DFT results

[DD-r²SCAN] beta-Ga2O3 [C2/m], F on O's site next to a vacancy of Ga, in its lowest form at each charge (remark: not checked against measurements): relaxation volume (charge state -1, electron reservoir at the VBM) = -3.4 Å3, relaxation volume for q = -1, E_F at the CBM = -10.6 Å3
[PBEsol on rescaled r²SCAN geometries] Cu [Fm-3m], unsupported (111) film with a thickness of 0.83 nm, made, 4 atomic layers, 300 K, current along [10-1] (remark: not checked against measurements): ballistic Landauer conductance per width = 13.2 G₀/nm, Sharvin conductance per unit area = 1.24 ×10¹⁵ S/m², per-area ballistic conductance ratio (G/A)/(G/A)_bulk = 1.05, electrical conductivity normalized to the bulk value for the same constant relaxation time = 0.985
[transition-state theory on HSE06-D3(BJ)//r²SCAN+rVV10] methylated a-SiO2 slab modeling SiOCH, bearing 2.8 Si-CH3 groups and 1.4 OH groups per nm², reaction O-H* + Hf(MeCp)2Me2 → O-Hf(MeCp)Me2* + MeCpH (Hf(MeCp)2Me2 = dimethylbis(methylcyclopentadienyl)hafnium), 1.45 nm² cell, gas at 10 Pa (remark: r2SCAN+rVV10 missed its lab check on sticking probabilities; one patch of a glass that a learned potential made; the slab may have a lower form; with estimated vibrations): lg(r_net / s⁻¹) per site, competing pathways excluded, T = 150 °C = -8.1, lg(r_net / s⁻¹) per site, competing pathways excluded, T = 250 °C = -7.1, lg(r_net / s⁻¹) per site, competing pathways excluded, T = 350 °C = -6.3, lg(r_net / s⁻¹) per site, competing pathways excluded, T = 450 °C = -5.8
[PBEsol on HSE06 geometries] sapphire (Al2O3), magnesium substitutional on aluminum, charge +1, spin 1, about C1 symmetry, nucleus: Mg with 6 O at 1.94 to 2.36 Å, part of the defect, 2.36 Å from the atom with the most spin (remark: the isotropic part lacks core polarization): ²⁵Mg isotropic hyperfine coupling constant = 0.63 MHz, b(²⁵Mg) = (A∥ − a)/2 = -0.27 MHz
[HSE06 on r²SCAN+rVV10 geometries] planar-constrained hexagonal h-AlN with 12.5% of the cations replaced by Zn and 12.5% by Si, stress-free, one quasi-random Al36Zn6Si6N48 cell (remark: this method missed its lab check): calculated E_gap (counting any defect levels) = 3.49 eV
[scalar-relativistic LDA] an isolated pair of neutral Li and Lu atoms, lowest electronic state found, spin-unrestricted (remark: unlike r2SCAN's): N_α − N_β at R = 0.125 Å = 4, N_α − N_β at R = 0.35 Å = 2
[LAK ΔSCF on r²SCAN geometries] amorphous oxide with a metal composition of In:Ga:Zn = 5:1:3, Zn atom (neighbours O at 1.91, 1.97, 2.01 and 2.07 Å; nearest metal Zn at 3.07 Å), defect-free, quenched sample 4 (remark: not checked against measurements; a learned potential made the glass): Zn 2p core-level binding energy shift relative to the Zn average in the defect-free film = -0.26 eV
[ωB97M-V//r²SCAN+rVV10] LaF3(0001), reaction LaI2* + F* + SiI4(g) → LaI3* + SiFI3(g) at a top La atom (originally bonded to 9 F), 1.33 nm² cell (remark: not checked against measurements): reaction energy ΔE for taking up the ligand = -0.74 eV
[PBE0-D3(BJ)] gaseous Rh(MeCp)(chd), chd: 1,3-cyclohexadiene: dipole moment μ = 0.49 D, energy of the highest-lying occupied molecular orbital = -5.53 eV, calculated HOMO-LUMO separation = 5.29 eV, ZPVE = 622.9 kJ mol⁻¹, absolute entropy at 298 K (standard state) = 451 J/(mol K), harmonic frequency of the mode with the highest IR intensity = 3024 1/cm
[r²SCAN (VASP)] GaP [F-43m], Cu occupying an interstitial site at an APB on the (110) plane, after sliding sideways from the ideal structure, charge +1 (remark: not checked against measurements): E_seg at the most favorable fault site, negative for attraction to the fault = -0.011 eV, ΔE_seg (most favorable site near the fault, negative = segregation favored) = -0.022 eV
[HSE06 on r²SCAN geometries] non-crystalline In-Zn oxide of metal composition In:Zn = 1:3, In atom (bonded to 6 O; 3.74 Å from the defect) at interstitial H (charge +1; as a hydroxyl; nearest metals Zn at 2.5 Å, Zn at 2.5 Å, Zn at 2.5 Å, Zn at 2.6 Å and Zn at 2.7 Å) (remark: such values missed their lab check, which had only other elements; a learned potential made the glass): ¹¹⁵In nuclear quadrupole coupling constant (C_Q) = -216 MHz
[r²SCAN + transition-state theory with r²SCAN vibrations] Ni surface vacancy on CsCl-structured NiAl(211) with mixed Al–Ni termination, ideal cut (remark: this method missed its lab check on pure metals' adatoms): log10 of the [01-1]-direction defect diffusion coefficient in cm²/s at 300 °C = -16.7, decimal logarithm of the thickness-weighted surface mass diffusivity δD in cm³/s at 100 °C, [01-1] direction, in the stoichiometric crystal = -35.5, decimal logarithm of the thickness-weighted surface mass diffusivity δD in cm³/s at 300 °C, [01-1] direction, in the stoichiometric crystal = -26.5, decimal logarithm of the thickness-weighted surface mass diffusivity δD in cm³/s at 400 °C, [01-1] direction, in the stoichiometric crystal = -24.0
[DFT (PBEsol)] zinc-doped Hf0.5Zr0.5O2 in the polar Pca2_1 phase, Zn on 3.12% of cation sites with compensating V_O on 1.56% of O sites, (001) film at 0% biaxial strain, one quasi-random Zr16Hf15ZnO63 cell, single domain, axis 1 the long one and 3 along the polarization as counted from fluorite (remark: not checked against measurements): piezoelectric charge constant d33,f of a clamped film, perpendicular to the film plane = -3.57 pm/V
[DFT (r2SCAN)] amorphous La2Hf2O7 with one added Cu atom, charge +2, Fermi level at mid-gap, mean over cells' lowest sites (remark: not checked against measurements; a learned potential made the glass): solution energy with bulk copper as the reference state = 1.83 eV, solution energy relative to an isolated Cu atom = -2.07 eV
[ωB97M-V//r²SCAN+rVV10] hydroxylated monoclinic ZrO2(-111), with 4.5 bridging OH per nm², reaction O-H* + BCl3 → O-BCl2* + HCl (first ligand exchange), 1.33 nm² cell (remark: not checked against measurements): pre-reaction adsorption energy, negative when bound = -2.42 eV, energy of reaction from isolated reactants to isolated products, at the best site identified = -2.50 eV
[hybrid DFT (HSE06)] Sc5Re2C7 [Cmmm], r2SCAN structure, axes c < a < b: ρλ along the a axis at constant λ = 16.5 ×10⁻¹⁶ Ω m², b-axis ρ₀λ figure of merit in the constant-mean-free-path approximation = 143 ×10⁻¹⁶ Ω m², product of bulk resistivity and electron mean free path for current along c, with constant mean free path = 26.4 ×10⁻¹⁶ Ω m², resistivity times electron mean free path (same λ for all states, from the directional mean of the conductivity) = 28.4 ×10⁻¹⁶ Ω m²
[r²SCAN+rVV10//rev-vdW-DF2] SiCl2CH3* dissociation to SiClCH3* + Cl* on Si-terminated PtSi(011) (cell axes ordered b < a < c) (remark: the same calculation in rev-vdW-DF2 missed its lab check): E_TS − E_IS, with the adsorbed reactant as initial state = 0.50 eV
[scalar-relativistic r²SCAN] isolated neutral Mo–Hf diatomic system, lowest electronic state found, relative to the separate atoms (remark: not checked against measurements): interatomic potential at 0.35 Å = 10130.1 eV, interatomic potential at 0.4 Å = 6936.9 eV, interatomic potential at 0.45 Å = 4861.1 eV, interatomic potential at 0.5 Å = 3418.3 eV, interatomic potential at 0.6 Å = 1787.3 eV, interatomic potential at 0.7 Å = 1010.6 eV
[HSE06 on r²SCAN geometries] a-InGaZnO4 model prepared by cooling at 270 K/ps, O atom (bonded to 1 In, 2 Ga and 1 Zn at 1.87 to 2.23 Å), defect-free, quenched sample 5 (remark: such values missed their lab check; a learned potential made the glass): NQCC C_Q for ¹⁷O = 2.87 MHz
[PBEsol ΔSCF on r²SCAN+rVV10 geometries] β-Si3N4(0001) termination carrying 6.0 NH2 + 6.0 NH per nm², surface N atom (bonded to H and Si, and to Ti of the adsorbate; donating an H bond to N; 0.1 Å above the adsorbate-free surface's top heavy atom) beside the adsorbed product of the step N-H* + Ti(OiPr)4 → N-Ti(OiPr)3* + iPrOH, coverage 0.67 per nm² (remark: its lab check passed, but had no case like this; the product may have lower forms): BE(N 1s) relative to E_vac of the surface prior to adsorption (single-line experimental calibration) = 400.89 eV, XPS chemical shift of N 1s from the substrate component = 0.33 eV
[RPBE] single W adatom on one layer of pseudomorphic Ru on Rh(111) (remark: the same calculation in r2SCAN+rVV10 missed its lab check on metal adatoms; the added element's arrangement is assumed): adsorption energy relative to the free atom (negative = bound) = -6.723 eV
[RPBE//rev-vdW-DF2] *CH3C(O)2CHC(CH2)O + *O → *CH3C(O)2CHC(CH)O + *OH on Ru(10-11) (remark: close to its periodic image, so may depend on the cell's size): barrier height from the separately adsorbed reactants = 1.82 eV
[binary-encounter-Bethe (BEB) theory on Hartree-Fock orbitals with an ωB97M-V threshold] gaseous TeMeCl, name: chloro(methyl)tellurium (remark: not checked against measurements): total electron-impact ionization cross section at 10 eV = 0.509 Å², total electron-impact ionization cross section at 12 eV = 1.19 Å², total electron-impact ionization cross section at 15 eV = 2.71 Å², total electron-impact ionization cross section at 20 eV = 5.37 Å², total electron-impact ionization cross section at 30 eV = 8.74 Å², total electron-impact ionization cross section at 50 eV = 11.0 Å²
[DFT (r2SCAN)] [1-10] asymmetric tilt Σ3 (55-7)/(-1-13) GB of C (diamond structure) (remark: not checked against measurements; a lower structure may exist; may depend on the cell's size): work of separation into two free surfaces = 7.73 J/m^2
[PBEsol ΔSCF on r²SCAN+rVV10 geometries] bare RuAl(110), B atom (bonded to 4 H and B) of intact adsorbed B2H6, coverage 1.00 per nm² (remark: not checked against measurements; at best metastable, as a reacted form is lower; a charge-transfer final state, so the main line may lie higher): chemical shift of the boron 1s binding energy relative to B with 4 H and one B as neighbours in B2H6 vapour after adding the work function of the surface without adsorbate = -2.58 eV
[transition-state theory on optB88-vdW//r²SCAN+rVV10] H/Si(100)-(2×1) at one H per dimer atom, TiI4 adsorbed, 1.18 nm² cell (remark: not checked against measurements): log10 of the rate coefficient for molecular desorption in s⁻¹ at 150 °C = 11.2, log10 of the rate coefficient for molecular desorption in s⁻¹ at 250 °C = 12.3
[LAK] N-substituted O site in an a-SiO2 stack with Ru(0001) electrodes on both sides and 1.1 more O per square nanometre, 6.9 Å from the electrode's outer plane at interface 1, in the amorphous SiO2, at a site bonded to 2 Si, 10.5×10¹³ per cm² (remark: one site in one model; not checked against measurements): E_f at the electrode's E_F (N2 and O2 molecule references) = 4.93 eV
[scalar-relativistic PBE0] isolated neutral Sn–Bi diatomic system, lowest electronic state found, relative to the separate atoms (remark: not checked against measurements): interatomic potential at 0.4 Å = 8964.2 eV, interatomic potential at 0.45 Å = 6301.6 eV, interatomic potential at 0.5 Å = 4588.3 eV, interatomic potential at 0.6 Å = 2593.5 eV, interatomic potential at 0.7 Å = 1512.0 eV, interatomic potential at 0.8 Å = 916.3 eV
[harmonic transition-state theory on r²SCAN+rVV10//rev-vdW-DF2] reaction CH3C* → CH3* + C* on Sc/Si-terminated ScSi(010) (axes c < a < b) (remark: the same calculation in rev-vdW-DF2 missed its lab check on barriers; the program warned about an electronic state): base-10 logarithm of the per-site reverse rate constant in s⁻¹ at 300 °C and unit coverages = 2.5
[LAK on r²SCAN geometries] amorphous In-Ga-Zn oxide (In:Ga:Zn = 1:3:2), Zn atom (bonded to 4 O; 2.55 Å from the defect) at interstitial H (charge +1; as a hydroxyl; nearest metals Zn at 2.2 Å, Zn at 2.4 Å, Ga at 2.4 Å, Zn at 2.5 Å and Zn at 2.5 Å) (remark: such values missed their lab check; a learned potential made the glass): ⁶⁷Zn C_Q = 34.8 MHz
[r²SCAN+rVV10] Ruddlesden-Popper phase Sr2TiO4, (001) film at +0.5% biaxial strain, space group I4/mmm, the ideal Ruddlesden-Popper cell's axes a ≤ b (remark: this method missed its lab check; r2SCAN+rVV10 missed a lab check of how strain shifts anatase's soft mode): soft-mode frequency (E ∥ a) = 130 1/cm, soft-mode frequency ω_s in the b direction = 130 1/cm, frequency of the soft mode polarized along c = 221 1/cm, proportion of the ionic dielectric response along a arising from the soft phonon = 0.86, soft-mode fraction of the ionic dielectric constant along b = 0.86, soft-mode fraction of the ionic dielectric tensor component ε_ion,cc = 0.29
[r²SCAN+rVV10//rev-vdW-DF2] splitting of chemisorbed AlCl2I into adsorbed AlCl2 and an iodine adatom on Al-terminated Al3Ta(110) (remark: this method puts whole depositions too far uphill): surface reaction energy ΔE, each adsorbate in its own cell = 0.40 eV